Calculated properties

Q: What does r2SCAN molecular dynamics give for one impact of a neutral 50 eV Ar atom on hydroxylated monoclinic HfO2(-111), with 2.3 terminal OH, 2.3 bridging OH and 2.3 H2O per nm² (incident along the normal, aimed at a point 0.1 Å from the highest Hf atom, on a line that passes 1.78 Å from O 1.0 Å below the top and 0.10 Å from Hf 2.1 Å below the top, slab at 0 K, depths below the host's highest atom, negative above it) (remark: the pseudopotentials make the closest collision's repulsion too high; the total energy wasn't well conserved; one trajectory, not a mean)?
A: The gain in potential energy (at 419.8 fs) is 12.55 eV.